{"compound": "MeOH adsorbed on Si(100)-(2×1), with one F on each dimer atom", "system": "molecular adsorption, coverage 0.85 nm⁻²", "method": "ωB97M-V//r2SCAN+rVV10", "remark": "not checked against measurements", "adsorption energy, defined as E(adsorbate/surface) − E(surface) − E(free adsorbate) [eV]": -0.60}
{"compound": "atomic O adsorbed on hydroxylated monoclinic HfO2(001), with 7.6 bridging OH per nm²", "system": "coverage 0.95 per nm²", "method": "ωB97M-V//r2SCAN+rVV10", "remark": "not checked against measurements", "adsorption energy, defined as E(adsorbate/surface) − E(surface) − E(free adsorbate) [eV]": -2.21, "adsorption energy referenced to half a gas-phase O2 molecule [eV]": 0.47}
{"compound": "SiCl4 on AlN(10-10) with every top Al capped by one NH2 and every top N capped by one H", "system": "molecular adsorption, coverage 1.08 nm⁻²", "method": "RPBE-D3//r2SCAN+rVV10", "remark": "not checked against measurements", "adsorption energy, defined as E(adsorbate/surface) − E(surface) − E(free adsorbate) [eV]": -0.91}
{"compound": "SiH2Cl2 adsorbed on bare β-Mo2N(001)", "system": "coverage 0.69 per nm², intact", "method": "r2SCAN+rVV10", "remark": "this method missed its lab check; the surface is metastable, as it has a lower form; at best metastable, as a reacted form is lower in r2SCAN+rVV10", "adsorption energy, defined as E(adsorbate/surface) − E(surface) − E(free adsorbate) [eV]": -1.70}
{"compound": "Ru(acac)2(CO)2 adsorbed on Ru(0001) precovered with 5.0 H per nm²", "system": "1.59 nm² cell, acac: acetylacetonate", "method": "RPBE//rev-vdW-DF2", "remark": "the same calculation in rev-vdW-DF2 missed its lab check on clean surfaces; the search may have missed a lower arrangement of the layer", "energy of adsorption (negative = exothermic) [eV]": 0.67, "ΔΔE_ads vs. clean surface (positive = weaker binding) [eV]": 0.15}
{"compound": "NbH3Cp2 adsorbed on Si-terminated NbSi2(10-12)", "method": "rev-vdW-DF2", "remark": "this method missed its lab check", "energy of adsorption (negative = exothermic) [eV]": -1.51, "formation energy, ΔE_form, using solid Nb, CH4 gas and H2 gas as references [eV]": 9.30}
{"compound": "MoO2Cl2 on an otherwise clean Mo(110) surface", "system": "molecular adsorption, coverage 0.89 nm⁻²", "method": "rev-vdW-DF2", "remark": "the same calculation in r2SCAN+rVV10 missed its lab check; partly dissociated, with a bond stretched by over 18%; at best metastable, as a reacted form is lower in r2SCAN+rVV10", "adsorption energy, defined as E(adsorbate/surface) − E(surface) − E(free adsorbate) [eV]": -4.55}
{"compound": "iPrOH adsorbed on bare TiN(100)", "system": "molecular adsorption, coverage 0.86 nm⁻²", "method": "vdW-DF2", "remark": "the same calculation in r2SCAN+rVV10 missed its lab check", "adsorption energy, defined as E(adsorbate/surface) − E(surface) − E(free adsorbate) [eV]": -0.77}